Computed values

Measurements on Bi2O3 (P21/c) find a band gap of 2.8 eV (approximate). At the r2SCANh level, ε-Bi₂O₃ (Pccn) shows a theoretical electronic band gap of 3.29 eV.
At the r2SCAN+rVV10 level, rhombohedral La₂NI₂ (R-3m) shows a theoretical electronic band gap of 0.00 eV.
At the DFT-HSE06 level, rhombohedral Sr₃(AsO₄)₂ (R-3m) shows a theoretical electronic band gap of 6.15 eV.
According to DFT-r2SCAN, cubic Ni₇InSi₁₆ (nickel indium silicide) (Fm-3m) has a theoretical electronic band gap of 0.00 eV.